Computed values

Calculations on a C atom (bonded to 2 H, O and C) of intact adsorbed EtOH on clean Ru(0001) (coverage 0.99 per nm²) with PBEsol ΔSCF on r2SCAN+rVV10 geometries (remark: not checked against measurements) yield a core-level C 1s binding-energy shift (relative to C bonded to 2 H, O and C in gaseous EtOH, after adding the adsorbate-free surface's work function) of -1.00 eV.
Calculations on a C atom (in C2H5; bonded to 3 H and C) of reacted C2H4 (turned into C2H5 (with H from the slab, on Si)) on Si(110):H with a single H on every topmost Si atom (coverage 0.80 per nm²) with HSE06 ΔSCF on r2SCAN+rVV10 geometries (remark: not checked against measurements; other products may be lower) yield a C 1s binding energy minus that of C bonded to 2 H and C in gaseous C₂H₄ of -1.42 eV.
Calculations on a C atom (in C11H20O2; bonded to 4 C; one of 2 alike) of reacted 2,2,6,6-tetramethyl-3,5-heptanedione (enol) (turned into C12H23O2 (with CH3 from the slab, on Si)) on a-SiO₂ (4.1 Si-CH₃/nm²) (coverage 0.34 per nm²) with r2SCAN ΔSCF on r2SCAN+rVV10 geometries (remark: not checked against measurements; one small patch, and a learned potential made the glass; other products may be lower) yield a core-level C 1s binding-energy shift (relative to C bonded to 4 C in gaseous Hthd, 1.51, 1.53, 1.54 and 1.54 Å from its heavy neighbours) of -1.24 eV, an initial-state part of the C 1s shift (relative to C bonded to 4 C in gaseous Hthd, 1.51, 1.53, 1.54 and 1.54 Å from its heavy neighbours) of -0.60 eV and a final-state (screening) part of the C 1s shift (relative to C bonded to 4 C in gaseous Hthd, 1.51, 1.53, 1.54 and 1.54 Å from its heavy neighbours) of -0.64 eV.
Calculations on a C atom (bonded to 4 Si at 1.86 to 1.88 Å; 3.1 Å from the defect's centre; 5.3 Å into the 4H-SiC from the interface) at a C vacancy (charge 0; 3.8 Å into the 4H-SiC from the interface) in a stack of 4H-SiC(11-20) with an overlayer of SiO₂ with r2SCAN ΔSCF on HSE06 geometries (remark: atoms' shifts narrowly missed their lab check; one small model of the interface) yield a ΔE_B(C 1s) relative to the mean E_B inside the 4H-SiC without the defect of -0.13 eV.
Calculations on a C atom (in C10H9Ru; bonded to H and 2 C, and to Ru of the surface) of reacted RuCp2 (split into C10H9Ru (on Al and Ru) and H (on Ru)) on clean RuAl(110) surface (coverage 1.00 per nm²) with PBEsol ΔSCF on r2SCAN+rVV10 geometries (remark: not checked against measurements; other products may be lower) yield a C 1s XPS chemical shift vs. C bonded to H, 2 C and Ru in RuCp2 vapor with the work function of the adsorbate-free surface added of -1.40 eV.
Calculations on a C atom (bonded to O and 2 C) of intact adsorbed hexafluoroacetylacetone (enol) on amorphous HfO₂ with 6.7 OH groups/nm² (coverage 0.84 per nm²) with HSE06 ΔSCF on r2SCAN+rVV10 geometries (remark: not checked against measurements; one small patch, and a learned potential made the glass; at best metastable, as a reacted form is lower; a bond of the surface opens) yield a change in carbon 1s binding energy from that of carbon bonded to O and 2 C in gaseous hexafluoroacetylacetone at heavy-atom distances of 1.23, 1.43 and 1.54 Å of -2.68 eV.
Calculations on a C atom (in a molecule with no bond to the surface; bonded to H, C and S; one of 2 alike) of intact adsorbed thiophene on amorphous Al₂O₃ with 7.2 OH groups/nm² (coverage 0.90 per nm²) with HSE06 ΔSCF on r2SCAN+rVV10 geometries (remark: not checked against measurements; one small patch, and a learned potential made the glass; the surface is metastable, as it has a lower form; a bond of the surface opens) yield a core-level C 1s binding-energy shift (relative to C bonded to H, C and S in gaseous thiophene) of -0.83 eV.
Calculations on a C atom (bonded to 3 H and N; C-N 1.45 Å; one of 2 alike) of intact adsorbed Ta(NMe2)5 on p(2×2)-O/Ir(111) (0.25 ML, fcc hollow) (coverage 0.98 per nm²) with PBEsol ΔSCF on r2SCAN+rVV10 geometries (remark: not checked against measurements; at best metastable, as a reacted form is lower) yield a C 1s binding energy shift relative to C bonded to 3 H and N in gas-phase Ta(NMe2)5, with the work function of the adsorbate-free surface added of -0.01 eV.
Calculations on a C atom (bonded to H and 2 C, and to W of the surface; C-C 1.43 to 1.46 Å, C-surface W 2.52 Å; one of 3 alike) of intact adsorbed benzene on clean W(110) (coverage 0.88 per nm²) with r2SCAN ΔSCF on r2SCAN+rVV10 geometries (remark: not checked against measurements) yield a core-level C 1s binding-energy shift (relative to C bonded to H and 2 C in gaseous C6H6, after adding the adsorbate-free surface's work function) of -0.88 eV, an initial-state part of the C 1s shift (relative to C bonded to H and 2 C in gaseous C6H6, after adding the adsorbate-free surface's work function) of 2.06 eV and a final-state (screening) part of the C 1s shift (relative to C bonded to H and 2 C in gaseous C6H6, after adding the adsorbate-free surface's work function) of -2.94 eV.